- Cu2InAlSe4 (I-4, tetragonal), temperature: 300, mass of: Al, mass: 114.8: Boltzmann equation in the hybrid HSE06, with Al's mass set to 114.8 average lattice thermal conductivity at 300 K from the Boltzmann transport equation (HSE06, mass of one element changed) 5.78 W/m-K, κL along the highest-κL direction with one element's mass modified (BTE, HSE06, 300 K) 6.32 W/m-K, lattice thermal conductivity along the least conductive direction at 300 K (BTE, HSE06, atomic mass of one element changed) 5.51 W/m-K, κph along the most conductive direction divided by κph along the least conductive at 300 K (Peierls–Boltzmann equation, HSE06, one element's mass artificially changed) 1.15, average κL without isotope scattering at 300 K (HSE06 BTE, one element's mass modified) 5.81 W/m-K, average phonon linewidth-to-frequency ratio at 300 K from the HSE06 Boltzmann transport equation with the mass of one element altered 2.70 %
- Mg3ZnO4 (Pm-3m, cubic), temperature: 300, grain: 20, mass of: Zn, mass: 24.3: Boltzmann equation in the hybrid HSE06, with Zn's mass set to 24.3 average lattice thermal conductivity at 300 K from the Boltzmann transport equation (HSE06, mass of one element changed) 38.64 W/m-K, κL along the highest-κL direction with one element's mass modified (BTE, HSE06, 300 K) 38.64 W/m-K, lattice thermal conductivity along the least conductive direction at 300 K (BTE, HSE06, atomic mass of one element changed) 38.64 W/m-K, κph along the most conductive direction divided by κph along the least conductive at 300 K (Peierls–Boltzmann equation, HSE06, one element's mass artificially changed) 1.00, average κL without isotope scattering at 300 K (HSE06 BTE, one element's mass modified) 40.60 W/m-K, average phonon linewidth-to-frequency ratio at 300 K from the HSE06 Boltzmann transport equation with the mass of one element altered 1.13 %
- Sc2TiO5 (Cmc2_1, orthorhombic), temperature: 300, mass of: Ti, mass: 178.0: Boltzmann equation in the hybrid HSE06, with Ti's mass set to 178 average lattice thermal conductivity at 300 K from the Boltzmann transport equation (HSE06, mass of one element changed) 7.38 W/m-K, κL along the highest-κL direction with one element's mass modified (BTE, HSE06, 300 K) 9.15 W/m-K, lattice thermal conductivity along the least conductive direction at 300 K (BTE, HSE06, atomic mass of one element changed) 5.98 W/m-K, κph along the most conductive direction divided by κph along the least conductive at 300 K (Peierls–Boltzmann equation, HSE06, one element's mass artificially changed) 1.53, average κL without isotope scattering at 300 K (HSE06 BTE, one element's mass modified) 7.42 W/m-K, average phonon linewidth-to-frequency ratio at 300 K from the HSE06 Boltzmann transport equation with the mass of one element altered 2.40 %
- PbCd2O4 (Imma, orthorhombic), temperature: 300, grain: 20, mass of: O, mass: 27.7: Boltzmann equation in the hybrid HSE06, with O's mass set to 27.7 average lattice thermal conductivity at 300 K from the Boltzmann transport equation (HSE06, mass of one element changed) 7.85 W/m-K, κL along the highest-κL direction with one element's mass modified (BTE, HSE06, 300 K) 8.75 W/m-K, lattice thermal conductivity along the least conductive direction at 300 K (BTE, HSE06, atomic mass of one element changed) 7.18 W/m-K, κph along the most conductive direction divided by κph along the least conductive at 300 K (Peierls–Boltzmann equation, HSE06, one element's mass artificially changed) 1.22, average κL without isotope scattering at 300 K (HSE06 BTE, one element's mass modified) 7.89 W/m-K, average phonon linewidth-to-frequency ratio at 300 K from the HSE06 Boltzmann transport equation with the mass of one element altered 2.30 %
- CuGa5Se8 (P-42m, tetragonal), temperature: 300, mass of: Cu, mass: 107.9: Boltzmann equation in the hybrid HSE06, with Cu's mass set to 107.9 average lattice thermal conductivity at 300 K from the Boltzmann transport equation (HSE06, mass of one element changed) 4.89 W/m-K, κL along the highest-κL direction with one element's mass modified (BTE, HSE06, 300 K) 5.68 W/m-K, lattice thermal conductivity along the least conductive direction at 300 K (BTE, HSE06, atomic mass of one element changed) 3.30 W/m-K, κph along the most conductive direction divided by κph along the least conductive at 300 K (Peierls–Boltzmann equation, HSE06, one element's mass artificially changed) 1.72, average κL without isotope scattering at 300 K (HSE06 BTE, one element's mass modified) 4.98 W/m-K, average phonon linewidth-to-frequency ratio at 300 K from the HSE06 Boltzmann transport equation with the mass of one element altered 1.13 %
- Sr2Zr7O16 (R-3, rhombohedral), temperature: 300, grain: 20, mass of: Sr, mass: 20.5: Boltzmann equation in the hybrid HSE06, with Sr's mass set to 20.5 average lattice thermal conductivity at 300 K from the Boltzmann transport equation (HSE06, mass of one element changed) 5.68 W/m-K, κL along the highest-κL direction with one element's mass modified (BTE, HSE06, 300 K) 5.99 W/m-K, lattice thermal conductivity along the least conductive direction at 300 K (BTE, HSE06, atomic mass of one element changed) 5.53 W/m-K, κph along the most conductive direction divided by κph along the least conductive at 300 K (Peierls–Boltzmann equation, HSE06, one element's mass artificially changed) 1.08, average κL without isotope scattering at 300 K (HSE06 BTE, one element's mass modified) 5.71 W/m-K, average phonon linewidth-to-frequency ratio at 300 K from the HSE06 Boltzmann transport equation with the mass of one element altered 2.22 %
- Cu2HgSiSeS3 (Cm, monoclinic), temperature: 300, mass of: Hg, mass: 65.4: Boltzmann equation in the hybrid HSE06, with Hg's mass set to 65.4 average lattice thermal conductivity at 300 K from the Boltzmann transport equation (HSE06, mass of one element changed) 2.57 W/m-K, κL along the highest-κL direction with one element's mass modified (BTE, HSE06, 300 K) 3.08 W/m-K, lattice thermal conductivity along the least conductive direction at 300 K (BTE, HSE06, atomic mass of one element changed) 1.84 W/m-K, κph along the most conductive direction divided by κph along the least conductive at 300 K (Peierls–Boltzmann equation, HSE06, one element's mass artificially changed) 1.67, average κL without isotope scattering at 300 K (HSE06 BTE, one element's mass modified) 2.58 W/m-K, average phonon linewidth-to-frequency ratio at 300 K from the HSE06 Boltzmann transport equation with the mass of one element altered 4.26 %
- chalcopyrite MgSiAs2 (I-42d), temperature: 300, mass of: Mg, mass: 112.4: Boltzmann equation in the hybrid HSE06, with Mg's mass set to 112.4 average lattice thermal conductivity at 300 K from the Boltzmann transport equation (HSE06, mass of one element changed) 10.11 W/m-K, κL along the highest-κL direction with one element's mass modified (BTE, HSE06, 300 K) 10.50 W/m-K, lattice thermal conductivity along the least conductive direction at 300 K (BTE, HSE06, atomic mass of one element changed) 9.35 W/m-K, κph along the most conductive direction divided by κph along the least conductive at 300 K (Peierls–Boltzmann equation, HSE06, one element's mass artificially changed) 1.12, average κL without isotope scattering at 300 K (HSE06 BTE, one element's mass modified) 10.56 W/m-K, average phonon linewidth-to-frequency ratio at 300 K from the HSE06 Boltzmann transport equation with the mass of one element altered 0.73 %
- Be2Si2As3P (C2, monoclinic), temperature: 300, mass of: P, mass: 74.9: Boltzmann equation in the hybrid HSE06, with P's mass set to 74.9 average lattice thermal conductivity at 300 K from the Boltzmann transport equation (HSE06, mass of one element changed) 143.11 W/m-K, κL along the highest-κL direction with one element's mass modified (BTE, HSE06, 300 K) 153.42 W/m-K, lattice thermal conductivity along the least conductive direction at 300 K (BTE, HSE06, atomic mass of one element changed) 137.82 W/m-K, κph along the most conductive direction divided by κph along the least conductive at 300 K (Peierls–Boltzmann equation, HSE06, one element's mass artificially changed) 1.11, average κL without isotope scattering at 300 K (HSE06 BTE, one element's mass modified) 144.68 W/m-K, average phonon linewidth-to-frequency ratio at 300 K from the HSE06 Boltzmann transport equation with the mass of one element altered 0.18 %
- ZnSnNb2O8 (C2/c, monoclinic), temperature: 300, grain: 20, mass of: Sn, mass: 47.9: Boltzmann equation in the hybrid HSE06, with Sn's mass set to 47.9 average lattice thermal conductivity at 300 K from the Boltzmann transport equation (HSE06, mass of one element changed) 4.41 W/m-K, κL along the highest-κL direction with one element's mass modified (BTE, HSE06, 300 K) 5.76 W/m-K, lattice thermal conductivity along the least conductive direction at 300 K (BTE, HSE06, atomic mass of one element changed) 3.22 W/m-K, κph along the most conductive direction divided by κph along the least conductive at 300 K (Peierls–Boltzmann equation, HSE06, one element's mass artificially changed) 1.79, average κL without isotope scattering at 300 K (HSE06 BTE, one element's mass modified) 4.43 W/m-K, average phonon linewidth-to-frequency ratio at 300 K from the HSE06 Boltzmann transport equation with the mass of one element altered 2.27 %
- Ti2V4O9 (P-3c1, trigonal), temperature: 300, mass of: Ti, mass: 178.5: Boltzmann equation in the hybrid HSE06, with Ti's mass set to 178.5 (remark: without scattering by spins) average lattice thermal conductivity at 300 K from the Boltzmann transport equation (HSE06, mass of one element changed) 9.75 W/m-K, κL along the highest-κL direction with one element's mass modified (BTE, HSE06, 300 K) 10.04 W/m-K, lattice thermal conductivity along the least conductive direction at 300 K (BTE, HSE06, atomic mass of one element changed) 9.16 W/m-K, κph along the most conductive direction divided by κph along the least conductive at 300 K (Peierls–Boltzmann equation, HSE06, one element's mass artificially changed) 1.10, average κL without isotope scattering at 300 K (HSE06 BTE, one element's mass modified) 9.92 W/m-K, lattice thermal conductivity along the a axis at 300 K from the Boltzmann transport equation using HSE06, with the mass of one element altered 10.04 W/m-K
- MnGa2S4 (I-4), temperature: 300, grain: 50, mass of: S, mass: 128.0: Boltzmann equation in the hybrid HSE06, with S's mass set to 128 (remark: without scattering by spins) average lattice thermal conductivity at 300 K from the Boltzmann transport equation (HSE06, mass of one element changed) 7.30 W/m-K, κL along the highest-κL direction with one element's mass modified (BTE, HSE06, 300 K) 8.75 W/m-K, lattice thermal conductivity along the least conductive direction at 300 K (BTE, HSE06, atomic mass of one element changed) 6.58 W/m-K, κph along the most conductive direction divided by κph along the least conductive at 300 K (Peierls–Boltzmann equation, HSE06, one element's mass artificially changed) 1.33, average κL without isotope scattering at 300 K (HSE06 BTE, one element's mass modified) 7.38 W/m-K, lattice thermal conductivity along the a axis at 300 K from the Boltzmann transport equation using HSE06, with the mass of one element altered 6.58 W/m-K
- LiLa2SbO6 (P21/c), temperature: 300, mass of: Sb, mass: 45.0: Boltzmann equation in the hybrid HSE06, with Sb's mass set to 45 average lattice thermal conductivity at 300 K from the Boltzmann transport equation (HSE06, mass of one element changed) 2.22 W/m-K, κL along the highest-κL direction with one element's mass modified (BTE, HSE06, 300 K) 2.58 W/m-K, lattice thermal conductivity along the least conductive direction at 300 K (BTE, HSE06, atomic mass of one element changed) 1.78 W/m-K, κph along the most conductive direction divided by κph along the least conductive at 300 K (Peierls–Boltzmann equation, HSE06, one element's mass artificially changed) 1.45, average κL without isotope scattering at 300 K (HSE06 BTE, one element's mass modified) 2.22 W/m-K, average phonon linewidth-to-frequency ratio at 300 K from the HSE06 Boltzmann transport equation with the mass of one element altered 4.56 %
- spinel zinc gallate, temperature: 300, grain: 20, mass of: Ga, mass: 27.0: Boltzmann equation in the hybrid HSE06, with Ga's mass set to 27 average lattice thermal conductivity at 300 K from the Boltzmann transport equation (HSE06, mass of one element changed) 23.63 W/m-K, κL along the highest-κL direction with one element's mass modified (BTE, HSE06, 300 K) 23.63 W/m-K, lattice thermal conductivity along the least conductive direction at 300 K (BTE, HSE06, atomic mass of one element changed) 23.63 W/m-K, κph along the most conductive direction divided by κph along the least conductive at 300 K (Peierls–Boltzmann equation, HSE06, one element's mass artificially changed) 1.00, average κL without isotope scattering at 300 K (HSE06 BTE, one element's mass modified) 24.22 W/m-K, average phonon linewidth-to-frequency ratio at 300 K from the HSE06 Boltzmann transport equation with the mass of one element altered 1.30 %
- icosahedral boron arsenide (B6As), temperature: 300, mass of: As, mass: 31.0: Boltzmann equation in the hybrid HSE06, with As's mass set to 31 average lattice thermal conductivity at 300 K from the Boltzmann transport equation (HSE06, mass of one element changed) 189.26 W/m-K, κL along the highest-κL direction with one element's mass modified (BTE, HSE06, 300 K) 195.04 W/m-K, lattice thermal conductivity along the least conductive direction at 300 K (BTE, HSE06, atomic mass of one element changed) 177.69 W/m-K, κph along the most conductive direction divided by κph along the least conductive at 300 K (Peierls–Boltzmann equation, HSE06, one element's mass artificially changed) 1.10, average κL without isotope scattering at 300 K (HSE06 BTE, one element's mass modified) 211.70 W/m-K, average phonon linewidth-to-frequency ratio at 300 K from the HSE06 Boltzmann transport equation with the mass of one element altered 0.10 %